Within vdW-DF2, α-BiB3O6 (space group C2) is found to have an energy of formation of -2.3 eV/atom. Within vdW-DF2, monoclinic InSb$_2$S$_4$Cl (space group C2/m, monoclinic) is found to have an energy of formation of -0.6 eV/atom.